Formula & Space group & Case & Theory & Remark & Result \\
\hline
pristine Ru(0001) compared to a-TiO$_{2}$ with a surface OH density of 4.1 per nm² & - & initial uptake of tricarbonyl(trimethylenemethane)ruthenium after the inhibitor trimethoxy(propyl)silane (100 Pa; a layer with a one-molecule gap in each cell wherever it stays), precursor pressure of 10 Pa & transition-state theory on r²SCAN+rVV10 (no better than guessing on published processes) & this method missed its lab check on sticking probabilities; first steps on ideal surfaces, not a film's selectivity; one patch of a glass that a learned potential made; this approach missed its lab check on selectivity; uptake on Ru(0001) may be too high & log10 of the uptake rate on Ru(0001) over that on TiO2 (150 °C) 11.0 \\
the reaction RuO3(OH)* + H* → RuO3* + H2O* on Ru(0001) & - & - & harmonic transition-state theory on rev-vdW-DF2 & this method missed its lab check on barriers; a lower path, on which other bonds change too, may exist & log10 of the forward rate constant in s⁻¹ (200 °C, per site at unit coverages) -1.8; log10 of the forward rate constant in s⁻¹ (300 °C, per site at unit coverages) 1.1; log10 of the forward rate constant in s⁻¹ (400 °C, per site at unit coverages) 3.1; log10 of the backward rate constant in s⁻¹ (300 °C, per site at unit coverages) 1.4 \\
monoclinic zirconium(IV) oxide & P2$_{1}$/c & P$_{\mathrm{Zr}}$ & r2SCAN & - & Bader charge of the P atom (defect charge +1) 3.85 e; Bader charge of the P atom (defect charge -1) 2.33 e \\
amorphous In-Ga oxide (In:Ga = 1:1) & - & O atom (bonded to 3 In and 1 Ga; to 2 In and 1 Ga without the defect; 3.44 Å from the defect) at an O vacancy holding one H (charge -1; as H on metal; the missing O was bonded to 2 In and 1 Ga; nearest metals In at 1.8 Å, In at 2.1 Å, Ga at 2.1 Å, In at 3.7 Å and Ga at 3.7 Å) & LAK on r²SCAN geometries & such values missed their lab check; a learned potential made the glass; metals trap two of the electrons, and in HSE06 such forms are almost never as stable as charge +1 & quadrupole coupling C_Q of ¹⁷O -2.00 MHz \\
CHC* on Rh(111) & - & surface cell area 1.01 nm² & rev-vdW-DF2 & - & mean formation energy per adsorbate (1.0 per nm², against CH4(g) and H2(g)) 2.44 eV; mean formation energy per adsorbate (2.0 per nm², against CH4(g) and H2(g)) 2.47 eV; mean formation energy per adsorbate (3.0 per nm², against CH4(g) and H2(g)) 2.48 eV \\
near-interfacial V_O defect containing 2 added F atoms, a-Al$_{2}$O$_{3}$ on a-InGaZnO$_{4}$ & - & 2.5 Å into the a-InGaZnO$_{4}$ from interface 2 & HSE06 & one site in one model; shallow levels aren't counted & stable charge across the gap of amorphous InGaZnO4 0.00 e \\
yttrium rhodium boride (YRh$_{3}$B$_{2}$) & P6/mmm & DFT-r2SCAN optimised crystal structure & PBEsol & - & product ρλ of resistivity and mean free path (constant mean free path, along a) 30.1 ×10⁻¹⁶ Ω m²; product ρλ of resistivity and mean free path (constant mean free path, along c) 5.77 ×10⁻¹⁶ Ω m²; product ρλ of resistivity and mean free path (constant mean free path, from the conductivity's mean over directions) 12.5 ×10⁻¹⁶ Ω m² \\
the gas-phase dissociative ionization e⁻ + SbO(OH) → SbO⁺ + OH + 2 e⁻ & - & - & PBE0-D3(BJ)//ωB97X-D3(BJ) & not checked against measurements & thermochemical threshold energy at 0 K 11.78 eV \\
ZrO$_{2}$:Sr (Pca2₁, 3.12% cation-site substitution, 1.56% of O sites vacant for charge balance) & - & (001) film, ε$_{xx}$ = ε$_{yy}$ = 0%, single SQS cell (Zr$_{31}$SrO$_{63}$) & LDA & not checked against measurements & lattice constant a 5.222 Å; lattice constant b 5.021 Å; lattice constant c 5.054 Å \\
SrTiO$_{3}$ (perovskite, 4 f.u.) with Ga-for-Ti substitution (×1) and interstitial H (×1) & - & configuration: lowest-energy found, stress: none, space group: Pm, axes: pseudocubic (a ≤ b ≤ c) & r²SCAN+rVV10 & not checked against measurements & lattice constant a 3.869 Å; lattice constant b 3.928 Å; lattice constant c 3.942 Å; volume per formula unit 59.91 Å³; mean bond angle at the anions that join octahedra 170.6 degrees; largest deviation of a cell angle from 90° 0.1 degrees \\
bare GaP(110) & - & surface Ga atom (bonded to 3 P; 0.6 Å below the surface's top heavy atom; one of 6 alike) & r²SCAN ΔSCF on r²SCAN+rVV10 geometries & - & core-level Ga 2p3/2 binding-energy shift (relative to the substrate's own line) 0.30 eV; initial-state part of the Ga 2p3/2 shift (relative to the substrate's own line) 0.15 eV; final-state (screening) part of the Ga 2p3/2 shift (relative to the substrate's own line) 0.15 eV \\
gas-phase dissociative ionization e⁻ + GeMe2F2 → GeMeF2⁺ + CH3 + 2 e⁻ & - & - & r²SCAN-D4//ωB97X-D3(BJ) & not checked against measurements & thermochemical threshold energy at 0 K 11.57 eV \\
Si$_{3}$N$_{4}$ film on the Si(001) substrate & - & Si atom (bonded to 4 N at 1.66 to 1.78 Å; 3.4 Å into the amorphous Si3N4 from the interface) in a stack & HSE06 ΔSCF & atoms' shifts narrowly missed their lab check; one small model of the interface; the frozen core made Si's shifts 12% too large in test molecules; includes this model's interface dipole & core-level Si 2p binding-energy shift (relative to the mean line inside the Si) 2.11 eV \\
amorphous oxide with a metal composition of In:Ga:Zn = 2:2:1 & - & O atom (bonded to 1 In and 2 Ga at 1.83 to 2.26 Å), sample 2, generated by quenching, no defect introduced & r²SCAN with semicore states & such values missed their lab check; a learned potential made the glass & quadrupole coupling C_Q of ¹⁷O 5.89 MHz \\
elimination of a neutral H atom from the gas-phase H$_{3}$PO$_{3}$⁺ cation, with rearrangement of the resulting HOPHO$_{2}$⁺ & - & parent molecule: phosphonic acid & ωB97M-V//ωB97X-D3(BJ) & not checked against measurements & dissociation energy at 0 K 1.32 eV \\
an isolated pair of neutral Si and As atoms & - & lowest electronic state found, spin-unrestricted & scalar-relativistic r²SCAN & - & expectation value of S² (0.2 Å apart) 3.75; expectation value of S² (0.25 Å apart) 3.76; expectation value of S² (0.3 Å apart) 3.75; expectation value of S² (0.35 Å apart) 3.75; expectation value of S² (0.4 Å apart) 0.78; expectation value of S² (0.45 Å apart) 0.76 \\